r2SCAN predicts that Li3ScO3 (space group P63/mcm) has a formation energy from the elements of -2.5 eV atom⁻¹.

As measured, CaV2O6 (C2/m) has a formation enthalpy of -2329.3 kJ/mol (single crystal, 298 K). r2SCAN gives CaV2O6 (space group C2/m) (no spin) a formation energy from the elements of -2.8 eV atom⁻¹.

PBE predicts that Re2Be3B (space group P6_3/mmc, hexagonal) has a formation energy from the elements of -0.2 eV atom⁻¹.

r2SCAN+rVV10 predicts that NaAlSi (space group P4/nmm, tetragonal) has a formation energy from the elements of -0.1 eV atom⁻¹.

Measurements on FeSi (P213) find a formation enthalpy of -0.416 eV/atom (298 K, listed as formation energy). r2SCAN gives FeSi (space group P6/mmm) a formation energy from the elements of -0.1 eV atom⁻¹.

Experiment gives RbCl (Fm-3m) a formation enthalpy of -430.5 kJ/mol, or -2.231 eV/atom (298 K). r2SCAN gives CsCl-type rubidium chloride a formation energy from the elements of -2.2 eV atom⁻¹.

In the lab, AlP (F-43m) shows a formation enthalpy of -166.5 kJ/mol, or -0.8628 eV/atom (single crystal, 298 K). r2SCANh gives B3 aluminum phosphide a formation energy from the elements of -0.8 eV atom⁻¹.

r2SCAN+rVV10 predicts that CaBi2I4 (space group P21/m) has a formation energy from the elements of -1.0 eV atom⁻¹.